Compound & Space group & Case & Theory & Remark & Result \\
\hline
Y2Pt2Bi & P4/mbm & (100) surface, 7.9 Å film & PBEsol & doubtful & DOS within ~0.2 eV of E$_{F}$ 0.418 states/eV per atom \\
CCrNNb(11$\bar{2}$0) slab & R3m & slab thickness = 4.6 Å & PBEsol & - & DOS within ~0.2 eV of E$_{F}$ 0.721 states/eV per atom; spin polarization around the Fermi energy 3.18 %; largest on-site spin moment 0.352 μ_B \\
CMoW(10$\bar{1}$0) slab & P$\bar{3}$m1 & slab thickness = 7.9 Å & v2-sregTM & - & DOS within ~0.2 eV of E$_{F}$ 0.664 states/eV per atom \\
Cu2Sb2Se5 & C2/m & - & r2SCAN+D3(BJ) & - & DOS within ~0.2 eV of E$_{F}$ 0.532 states/eV per atom \\